Computed values

Task: estimate the r2SCAN+rVV10 result for isolated W_ad on Cu(100) (biaxial tension, ε = 1.5%) (remark: functionals disagree on its spin).
Answer: distance to the nearest Cu atom (at its lowest site) 2.49 Å, height above the clean surface's outermost atom (at its lowest site) 1.67 Å, Bader charge (at its lowest site) 0.25 e and magnitude of its Hirshfeld spin moment (at its lowest site) 3.24 μB

Task: estimate the RPBE on rescaled r2SCAN geometries result for a freestanding 0.46-nm-thick (100)-oriented thin film of ZrN (#225) (2 atomic layers, 300 K, current along [001]) (remark: not checked against measurements).
Answer: ballistic conductance per width (Fermi level shifted by -0.2 eV) 6.18 G₀/nm, ballistic conductance per width (Fermi level shifted by -0.1 eV) 6.86 G₀/nm, ballistic conductance per width (Fermi level shifted by +0.1 eV) 7.71 G₀/nm and ballistic conductance per width (Fermi level shifted by +0.2 eV) 8.10 G₀/nm

Q: What does LAK on r2SCAN geometries give for an In atom (bonded to 4 O and 1 H; to 5 O without the defect; 2.00 Å from the defect) at an O vacancy holding one H (charge +1; as H on metal; the missing O was bonded to 2 In and 1 Zn; nearest metals In at 2.0 Å, In at 2.2 Å, Zn at 2.6 Å, Ga at 3.4 Å and Ga at 3.6 Å) in amorphous InGaZnO4 (remark: such values missed their lab check, which had only other elements; a learned potential made the glass; includes a lasting rearrangement of the glass)?
A: The quadrupole coupling C_Q of ¹¹⁵In is -154 MHz.

Task: estimate the r2SCAN-D4/SMD//B3LYP-D4 result for H$_{3}$PO$_{4}$ attack on cluster-modeled low-k organosilicate (Si(CH$_{3}$)(OH)$_{2}$-OSiH$_{3}$) in water with Si-O bond rupture (3 further explicit waters, etchant at 1 mol/L, associative path) (remark: this method missed its lab check).
Answer: Gibbs energy barrier at 25 °C (largest rise from the reactants or any minimum reached first) 75.2 kJ/mol and log10 of the Eyring rate per bond in s⁻¹ (25 °C, 1 mol/L of etchant) -0.4

Task: estimate the r²SCAN result for the noncentrosymmetric orthorhombic Pca2₁ polymorph of HfO$_{2}$ ((011) film at 0% biaxial strain, uniform polarization reversal through the tetragonal structure) (remark: not checked against measurements).
Answer: switching barrier 86.0 meV per formula unit and spontaneous polarization (half the charge switched along c) 52.1 μC/cm²

Q: What does RPBE on r2SCAN+rVV10 geometries give for one aluminum atom on an unsupported 1H-MoSe$_{2}$ monolayer with two neighbouring columns of selenium removed (remark: the same calculation in r2SCAN+rVV10 missed its lab check)?
A: The binding energy (at its deepest site, against the free atom, positive if bound) is 3.06 eV, the energy relative to the free atom (at the transition state for passing through) is -2.86 eV, the energy relative to an adatom on the pristine sheet (at its deepest site) is -2.28 eV and the energy relative to an adatom on the pristine sheet (at the transition state for passing through) is -2.08 eV.

Q: What does r2SCAN+rVV10 give for one Kr atom in amorphous SiBCN with 8% H (modelled as Si28B24N54C8H10) (at one cell's bottleneck, in a ring of 8 Si, 3 B and 11 N atoms, centred 1.94 Å from the nearest atom of the undisturbed glass, closest contact Kr to H 2.37 Å) (remark: the glass is a bond-switching model)?
A: The length of the hop over the barrier is 6.1 Å, the largest net move of an atom of the glass in the hop over the barrier is 0.3 Å, the barrier of that single hop from its shallower side (at coarser settings) is 2.45 eV and the barrier of that single hop from its deeper side (at coarser settings) is 2.48 eV.

Q: What does rev-vdW-DF2 give for CH$_{3}$CH(CH$_{3}$)OH* decomposition to CH$_{3}$C(CH$_{3}$)OH* + H* over Ru(0001) in the presence of coadsorbed ethylcyclopentadienyl (EtCp) at 1.9 nm⁻² (1.59 nm² cell)?
A: The C-H distance in the transition state (breaking bond) is 1.57 Å, the magnitude of the transition state's imaginary frequency (rigid slab) is 947 cm-1, the net Bader charge on the adsorbate in the transition state is -0.20 e and the zero-point correction to the forward barrier is -0.17 eV.

Q: What does HSE06 (partly with r2SCAN force constants) + T-matrix and Boltzmann transport give for sulfur incorporated on the arsenic sublattice (S$_{\mathrm{As}}$) in zinc-blende AlAs (#216) (charge +1, no free-carrier scattering, 1e20 defects/cm³) (remark: the same calculation in r2SCAN missed its lab check on dopants that give free carriers; the defect's scattering is probably a little low)?
A: The lattice thermal conductivity at 200 K is 90.6 W/(m K), the lattice thermal conductivity at 400 K is 47.1 W/(m K) and the lattice thermal conductivity at 600 K is 31.4 W/(m K).

Q: What does GGA-PBEsol give for w-Al$_{0.67}$Sc$_{0.33}$N:Ga with Ga at 8.33% of cation sites (stress-free, one quasi-random Al28Sc16Ga4N48 cell, lowest unconstrained path found for polarization reversal in 48 formula units) (remark: not checked against measurements)?
A: The switching barrier is 62.1 meV per formula unit.

Task: estimate the RPBE//r2SCAN+rVV10 result for the reaction O-H* + SiH4 → O-SiH3* + H2 (first ligand exchange) on amorphous SiO2 with 4.1 OH per nm² (1.45 nm² cell) (remark: not checked against measurements; one patch of a glass that a learned potential made).
Answer: adsorption energy before reaction (negative if bound) 0.14 eV, reaction energy (from the separated reactants to the separated products) -0.54 eV, reaction energy (from the separated reactants to the separated products, at the best site found) -0.58 eV, reaction energy (from the separated reactants to the adsorbed products, before desorption) -0.54 eV and desorption energy of the gaseous product 0.00 eV

Q: What does RPBE//r2SCAN+rVV10 give for the reaction Ge-H* + HfCl4 → Ge-HfCl3* + HCl (ligand exchange on a hydrogen-ended surface) on Ge(100)-(2×1), with one H on each dimer atom (1.28 nm² cell) (remark: not checked against measurements)?
A: The adsorption energy before reaction (negative if bound) is 0.52 eV, the reaction energy (from the separated reactants to the separated products) is 1.51 eV, the reaction energy (from the separated reactants to the adsorbed products, before desorption) is 1.68 eV and the desorption energy of the gaseous product is -0.17 eV.

Q: What does r2SCAN+rVV10 give for La-doped zinc-blende GaN (16.7% of cations replaced) (stress-free, one quasi-random Ga40La8N48 cell) (remark: not checked against measurements)?
A: The energy relative to the wurtzite phase is 39.2 meV per formula unit.

Q: What does r2SCAN on HSE06 geometries give for yttrium incorporated on the silicon sublattice (Y$_{\mathrm{Si}}$) in 4H-SiC (4H polytype, charge 0, spin 1/2, on the quasi-cubic site of Si, about Cs symmetry, nucleus: Y with 5 C at 2.20 to 2.91 Å, part of the defect, 2.23 Å from the atom with the most spin) (remark: the isotropic part lacks core polarization)?
A: The isotropic ⁸⁹Y hyperfine coupling a is -7.66 MHz and the axial ⁸⁹Y hyperfine coupling b (A∥ = a + 2b) is -13.1 MHz.

Q: What does r2SCAN+rVV10 give for ferroelectric orthorhombic (Pca2_1) Hf$_{0.5}$Zr$_{0.5}$O$_{2}$(001) sandwiched between TaN(110) electrodes under short-circuit conditions (8 cation planes thick, ordered alloy, rock-salt TaN strained to fit the film, abrupt single-domain model, polarization counted from cubic fluorite, planes counted from the interface that the polarization points away from) (remark: not checked against measurements)?
A: The mean cation Bader charge in cation plane 7 is 2.65 e and the mean cation Bader charge in cation plane 8 is 2.39 e.

Q: What does a collision-limit estimate on ωB97M(2)//PBE0-D3(BJ) give for the gas-phase reaction BiH2Cl → BiH2 + Cl (remark: not checked against measurements)?
A: The log10 of an upper bound on the high-pressure rate constant in s⁻¹ (200 °C) is -16.4, the log10 of an upper bound on the high-pressure rate constant in s⁻¹ (300 °C) is -10.8 and the log10 of an upper bound on the high-pressure rate constant in s⁻¹ (400 °C) is -6.8.

Q: What does r2SCAN-D4//ωB97X-D3(BJ) give for the electron-induced dipolar dissociation of gaseous VF$_{4}$ into F⁻ and VF$_{3}$⁺ (remark: not checked against measurements; a structure keeps a stray imaginary mode)?
A: The thermochemical threshold energy at 0 K is 11.41 eV.

Task: estimate the ωB97X-D3(BJ) result for the gas-phase oxidative addition Rh(acac)(CO) + HCl → RhH(acac)Cl(CO) (acac: acetylacetonate).
Answer: Hirshfeld charge on the Rh in the first reactant 0.26 e, Cl-H distance (reacting bond in the second reactant) 1.28 Å, Cl-H Mayer bond order (reacting bond in the second reactant) 0.99 and Hirshfeld charge on the Cl in the second reactant -0.13 e

Q: What does HSE06 on r2SCAN geometries give for an O atom (neighbours Zn at 1.92 Å (which has 4 O), Zn at 1.95 Å (4 O), Zn at 1.97 Å (3 O), In at 2.28 Å (6 O); 3.37 Å from the defect) at an O vacancy (charge +1; the missing O was bonded to 1 In and 2 Zn; nearest metals Zn at 1.7 Å, Zn at 2.0 Å, In at 2.4 Å, In at 3.4 Å and Zn at 3.6 Å) in a-In-Zn-O (cation ratio In:Zn = 1:1) (remark: a learned potential made the glass; the structure isn't a minimum in HSE06; it may ionize in a larger cell; this form is never the stable one in HSE06)?
A: The net s spin on the atom (in its PAW sphere) is 0.005 electrons and the net p spin on the atom (in its PAW sphere) is 0.045 electrons.

Task: estimate the r2SCAN+rVV10 result for the reaction O-H* + SnI4 → O-SnI3* + HI (first ligand exchange) on hydroxylated rutile SnO$_{2}$(110) with 4.7 terminal OH and 4.7 bridging OH per nm² (1.29 nm² cell) (remark: not checked against measurements; other bonds change too; sensitive to the slab's thickness).
Answer: reaction energy (from the separated reactants to the separated products) 0.32 eV and reaction energy (from the separated reactants to the adsorbed products, before desorption) 0.50 eV

Task: estimate the HISS result for an O vacancy with added H near the interface of amorphous HfO2 on amorphous In2O3 (6.5 Å into the amorphous In2O3 from interface 1) (remark: one site in one model; not checked against measurements).
Answer: binding energy (positive if bound) relative to a free H atom (charge +1 before and after) 3.07 eV

Task: estimate the PW6B95-D3(BJ)//ωB97X-D3(BJ) result for the protolytic elimination of CH$_{4}$ from In(CH$_{3}$)$_{3}$ + HCOOH to form In(HCOO)(CH$_{3}$)$_{2}$ in the gas phase (remark: the same calculation in ωB97M-V missed its lab check on activation energies).
Answer: activation enthalpy at 298 K (from separated reactants, singlet path) -23.4 kJ/mol

Q: What does r2SCAN+rVV10 give for a pseudomorphic Ir overlayer on Cu(110) (3 monolayers)?
A: The work function is 5.42 eV, the shortest distance from the first layer to substrate Cu is 2.59 Å, the Bader charge per atom of the first layer is -0.23 e, the magnitude of the top layer's Hirshfeld spin moment per atom is 0.00 μB and the top layer's d-band centre relative to the Fermi level is -2.32 eV.

Q: What does detailed balance with unit sticking on rev-vdW-DF2 give for Co(CH$_{2}$CHCH$_{2}$)(CO)$_{3}$ adsorbate on CoSi$_{2}$(111), Si-terminated (remark: this method missed its lab check on binding energies; an adsorbed state has a lower form, perhaps behind a barrier)?
A: The log10 of the desorption rate constant in s⁻¹ (200 °C) is 11.9, the log10 of the desorption rate constant in s⁻¹ (300 °C) is 12.8 and the log10 of the desorption rate constant in s⁻¹ (400 °C) is 13.3.